Calculations on IrAuSn₄ (P4/mmm, no. 123) with r2SCAN meta-GGA yield a formation energy from the elements of -0.2 eV per atom.
With r2SCAN meta-GGA, we obtain for Pd₆AuZn₂ (P4₂/mnm, no. 136) a formation energy from the elements of -0.3 eV per atom.